Compound  Space group  Theory  Elastic constant C44 [GPa]  Poisson's ratio (Hill average)  Longitudinal speed of sound in a polycrystal [km/s]  Transverse speed of sound in a polycrystal [km/s]  Elastic Debye temperature [K]
ZrTi2Ta2N5 (zirconium titanium tantalum nitride)  R3m  PET-MAD-S 1.6 (machine-learned potential)  174.5  0.285  6.404  3.513  531.8
cubic perovskite rubidium lead iodide  -  DFT-PBEsol  2.99  0.321  2.389  1.227  112.3